Formula & Space group & System & Method & Remark & Result \\
\hline
beta-Si3N4 & P63/m & Ge on N's site, on the N site with 3 Si neighbours at a mean 1.74 Å, net spin 0 μB at charge +3 and 1 μB at charge +2, in a metastable form at charge +2 & DFT-r2SCAN & it has rearranged away from the named sites; one charge is never the lowest (negative U); this method missed its lab check & (+3/+2) triple donor level above the valence band 0.40 eV; (+3/+2) triple donor level below the conduction band 4.59 eV \\
monoclinic HfO$_{2}$ & No. 14 & point defect Ru$_\text{Hf}$, total magnetic moment 2 μB for q = 0 and 1 μB for q = -1 & HISS & this method missed its lab check & (0/-1) acceptor level above the valence band 3.12 eV; (0/-1) acceptor level below the conduction band 3.45 eV \\
monoclinic ordered Hf$_{0.5}$Zr$_{0.5}$O$_{2}$ & No. 7 & O$_\text{i}$–O$_\text{i}$ complex, chemically ordered alloy, most stable configuration at every charge state & DD-r2SCAN & not checked against measurements & (+2/0) transition level above the valence band 1.33 eV; ∂(ε(+2/0) − E$_{VBM}$)/∂P -15 meV/GPa; ∂(E$_{CBM}$ − ε(+2/0))/∂P 29 meV/GPa \\
wurtzite AlN & P63mc & Cr on Al's site, in its lowest form at each charge & DFT-HSE06 & not checked against measurements & (0/-1) acceptor level above the valence band 3.61 eV; ∂(ε(0/-1) − E$_{VBM}$)/∂P 20 meV/GPa; ∂(E$_{CBM}$ − ε(0/-1))/∂P 24 meV/GPa \\
sellaite (MgF$_{2}$) & - & point defect Si$_\text{i}$ & G₀W₀@r2SCAN + r2SCAN relaxation energies & a lower state may be missing; the host's gap may be too narrow; not converged with the cell's size; not checked against measurements & (+1/0) donor level above the valence band 8.85 eV; (0/-1) acceptor level above the valence band 10.23 eV; (-1/-2) double acceptor level above the valence band 10.97 eV \\
borosilicate glass (4 B : 15 Si) with a single Al interstitial & - & energetically preferred site of each cell, arithmetic mean over cells & r2SCAN+rVV10 on r2SCAN geometries & not checked against measurements; the glass is a bond-switching model & (+3/+1) transition level above the valence band 1.47 eV; (+1/0) donor level above the valence band 3.89 eV \\
w-InN & - & point defect P$_\text{i}$ & DD-RSH-CAM + a hydrogenic model with r2SCAN's band mass & an unsure finite-size correction; a lower state may be missing; the guest may have taken a host atom's site; this method missed its lab check & (+5/+4) transition level above the valence band 0.55 eV; (+5/+4) transition level below the conduction band 0.13 eV \\
interstitial oxygen in low-density amorphous InGaZnO$_{4}$ (4.75 g/cm³) & - & at a site where it rests at charge 0 as a peroxide ion, with O bonded to Ga at 1.90 Å, In at 2.28 Å, and O bonded to Zn at 2.15 Å, In at 2.25 Å, In at 2.26 Å & DFT-HSE06 & a learned potential made the glass; not checked against measurements, and a related check on crystals missed; one site in one model; includes a lasting rearrangement of the glass & (0/-2) transition level above the valence band 1.49 eV \\